Within HSE06, BiVO(PO₄) (space group P1̄) is found to have a computed bandgap of 2.16 eV. Y₈Sn₃SbTe₄ (space group R3̄m) was studied in r²SCAN+rVV10, where its Te 5p projected DOS at the Fermi level (states/eV per Te atom) equals 0.047.